compound  symmetry  case  functional  result  measured
magnesium hydroxyfluoride  Pnma, no. 62  -  Boltzmann equation in the hybrid HSE06  relative weight of the Wigner coherence term in κ_lat at 300 K (BTE with the HSE06 hybrid functional) 7.46 %; ratio of maximum to minimum directional lattice thermal conductivity at 300 K from the Boltzmann transport equation with HSE06 2.08; lattice thermal conductivity along the least conductive direction at 300 K (BTE, HSE06) 6.19 W/(m K); mean ratio of phonon linewidth to phonon frequency at 300 K from the Boltzmann equation with HSE06 force constants 5.39 %; mean phonon thermal conductivity at 300 K from Boltzmann transport with the HSE06 hybrid functional 8.80 W/(m K); average lattice thermal conductivity at 300 K for a grain size of 20 nm (HSE06) 5.01 W/(m K)  -
C3Nb2Zr  Immm, no. 71  -  DFT-r2SCAN  r2SCAN pairing gap variation over the Fermi surface, with spin-orbit correction if any 31 %; r2SCAN London penetration depth λL in the clean limit, including any SOC correction 43 nm; clean-limit coherence length (r2SCAN, with any SOC correction) 62 nm; λ⟨ω²⟩ (r2SCAN, with any SOC correction) 1253 meV²; logarithmic average phonon frequency ω_log 28.1 meV  -
Mo2Nb3Ta2  R-3m, no. 166  (21-37) surface plane  DFT-r2SCAN  work function φ 3.80 eV  -
NiTiTeO6  P42nm  (110) surface  r²SCAN+U  surface energy σ 1.09 J/m²  -
BiInO2  P6_3/mmc, no. 194  (10-11) surface plane  DFT-r2SCAN  surface energy σ 0.76 J/m²  -
Cr6O11  P-1, no. 2  -  DFT-r2SCAN  atomic volume 9.6 Å^3/atom  -
yttrium gallium garnet (Y3Ga5O12)  -  -  r²SCANh  static relative permittivity 12.1  static permittivity = 12.6 (garnet)
GaNTi3  Pm-3m, no. 221  -  Meep, on r²SCAN  wire-grid polarizer extinction ratio at 365 nm 27.3 dB; WGP transmittance at 365 nm 67 %  -